Calculated properties

| compound | symmetry | system | theory | result |
|---|---|---|---|---|
| Bi8SnGe5O24 | I-4 | - | r2SCANh | volume 16 Å3/atom |
| monoclinic diarsenic triselenide | - | Cd-on-As substitution | r2SCAN+rVV10, against HSE06's band edges | donor ionization energy ΔE_D from the conduction band edge 1.45 eV; acceptor ionisation energy (E_A − E_V) 0.55 eV; depth of the deepest CTL from the closest band edge 0.55 eV |
| C54 titanium disilicide | Fddd | - | PBEsol | total magnetic moment per atom 0.0 μB per atom |
| TiGa4O8 | C2/m | - | r2SCAN | elongation of the equilibrium morphology 1.04; Wulff shape flatness 1.4; largest {hkl} Wulff area fraction 35 %; average surface energy of the equilibrium crystal shape 1.17 J/m2; formation energy of a 5 nm nanoparticle -2.257 eV/atom; Wulff shape sphericity Ψ 0.89 |